Simulation summary

As2 S2 Te1 [C2/m, #12] | r2SCAN+rVV10 | binding energy of chains: 354 meV/Å | free chain's energy above the lowest solid: 474 meV/Å
Br2 Cl2 Mo1 [P2/c, #13] | r2SCAN+D4 | binding energy of chains: 130 meV/Å | free chain's energy above the lowest solid: 140 meV/Å
Br1 Te1 [C2/m, #12] | rev-vdW-DF2 | binding energy of chains: 246 meV/Å | free chain's energy above the lowest solid: 259 meV/Å
Si1 Te2 [Ibam, #72] | rev-vdW-DF2 | binding energy of chains: 169 meV/Å | free chain's energy above the lowest solid: 208.8 meV/Å
Sb2 Se2 Te1 [C2/m, #12] | rev-vdW-DF2 | binding energy of chains: 484 meV/Å | free chain's energy above the lowest solid: 523 meV/Å
GeS2 [Ibam] | rev-vdW-DF2 | binding energy of chains: 112 meV/Å | free chain's energy above the lowest solid: 153.2 meV/Å